Crystal  Symmetry  Theory  Result
Y4SiSe3  I4/mmm  MACE-MPA-0 (machine-learned potential)  elastic constant C44 30.73 GPa; Poisson's ratio (Hill average) 0.238; longitudinal speed of sound in a polycrystal 5.018 km/s; transverse speed of sound in a polycrystal 2.942 km/s; elastic Debye temperature 335.2 K
Pt4CuAg3Bi8  P-3m1  PET-MAD-S 1.6 (machine-learned potential)  elastic constant C44 18.56 GPa; highest zone-centre vibration of the computed cell 171.4 cm⁻¹; energy of mixing from PtAgBi2 and PtCuBi2 in the P-3m1 structure 11.05 meV/atom; Poisson's ratio (Hill average) 0.359; longitudinal speed of sound in a polycrystal 2.872 km/s; transverse speed of sound in a polycrystal 1.346 km/s